Simulation summary

La2Mg4CoPt (Amm2, no. 38)
functional: r2SCAN meta-GGA
mean atomic spin moment of cobalt including its induced spin density: 1.29 μB

SrYOsO6 (P-31c, no. 163)
functional: r2SCAN meta-GGA
mean atomic spin moment of osmium including its induced spin density: 0.99 μB

LiEuAs (Pnma, no. 62)
functional: r2SCAN+U
mean atomic spin moment of europium including its induced spin density: 6.98 μB

Ba3MgPt2O9 (P-3m1, no. 164)
functional: r2SCAN meta-GGA
mean atomic spin moment of platinum including its induced spin density: 1 μB

Ti2WO6 (C2/m, no. 12)
functional: r2SCAN+U
mean atomic spin moment of tungsten including its induced spin density: 2 μB

Cs3MnBr7 (P4/mbm, no. 127)
functional: r2SCAN+U+rVV10
mean atomic spin moment of manganese including its induced spin density: 3 μB

Zr3Mn2In (P4/mmm, no. 123)
functional: r2SCAN meta-GGA
mean atomic spin moment of manganese including its induced spin density: 2.68 μB

Eu3S4 (I-43d, no. 220)
functional: r2SCAN+U
mean atomic spin moment of europium including its induced spin density: 6.32 μB

TiZn (P4/mmm)
functional: r2SCAN meta-GGA
mean atomic spin moment of titanium including its induced spin density: 0.95 μB

Ca2TiMoO6 (P2_1/c, no. 14)
functional: r2SCAN+U
mean atomic spin moment of molybdenum including its induced spin density: 2 μB

CrTiF6 (P-1, no. 2)
functional: r2SCAN+U
mean atomic spin moment of chromium including its induced spin density: 3 μB
mean atomic spin moment of titanium including its induced spin density: 1 μB

Ba2SnRuO6 (Fm-3m, no. 225)
functional: r2SCAN meta-GGA
mean atomic spin moment of ruthenium including its induced spin density: 1.99 μB

RaReF6 (R-3m, no. 166)
functional: r2SCAN meta-GGA
mean atomic spin moment of rhenium including its induced spin density: 3 μB

Mg2TiPt3 (P4/mmm, no. 123)
functional: r2SCAN meta-GGA
mean atomic spin moment of titanium including its induced spin density: 0.64 μB

NaBaMoF6 (P312)
functional: r2SCAN+U
mean atomic spin moment of molybdenum including its induced spin density: 3 μB

FrVMo2O8 (P-3m1, no. 164)
functional: r2SCAN+U
mean atomic spin moment of vanadium including its induced spin density: 2 μB

Ba2MgTaO6 (Fm-3m, no. 225)
functional: r2SCAN meta-GGA
mean atomic spin moment of oxygen including its induced spin density: 0.17 μB

MgMnF5 (P21/c)
functional: r2SCAN+U
mean atomic spin moment of manganese including its induced spin density: 4 μB

Sr2Ru2O7 (Fd-3m, no. 227)
functional: r2SCAN meta-GGA
mean atomic spin moment of ruthenium including its induced spin density: 2.73 μB

RbAg2IrCl8 (P-1)
functional: r2SCAN meta-GGA
mean atomic spin moment of iridium including its induced spin density: 1.92 μB

SmMnSbO (P4/nmm)
functional: r2SCAN meta-GGA
mean atomic spin moment of manganese including its induced spin density: 4.48 μB

Mn2AlO6 (P-31m)
functional: r2SCAN meta-GGA
mean atomic spin moment of manganese including its induced spin density: 2.49 μB

CoSnF6 (R-3)
functional: r2SCAN+U
mean atomic spin moment of cobalt including its induced spin density: 3 μB

Lu2Ir2O7 pyrochlore
functional: r2SCAN meta-GGA
mean atomic spin moment of iridium including its induced spin density: 0.99 μB